H/Si0.5Ge0.5(100)-p(2×2) (buckled dimers) at 9.8 H nm⁻², from the clean surface, removal of one surface atom as GeH2(g), 1.23 nm² cell; rev-vdW-DF2//r²SCAN+rVV10 (remark: not checked against measurements; a rebuilt layer, which a real surface needn't reach; an upper bound; one random arrangement of the alloy); lowest-energy removal cost among the sites examined, any ligands taken off the surface: 3.35 eV
In on As's site near the interface of HfO2 on In-terminated InAs(001), 1.1 Å into the InAs from interface 2, the lower cation-terminated (001) face of InAs against HfO2, at a site bonded to 4 In; HSE (remark: one site in one model; its depth differs with its charge); net spin polarization N↑ − N↓ in charge state +1: 1 Bohr magnetons; shortest interatomic distance from the In atom to a bonded neighbor, In, charge state +1: 2.778 Å; IAO charge on the indium atom (q = +1): -0.02 e; largest Hirshfeld-projected spin on any one atom, an In atom, charge state +1: 0.26 Bohr magnetons